Calculated properties

HgCd5Te6 (Cm, monoclinic) by DFT-LDA → electron effective mass m* 0.03 mₑ
CsLiCrO4 (F-43m, cubic) by PBE+U (remark: doubtful) → electron effective mass m* 4.24 mₑ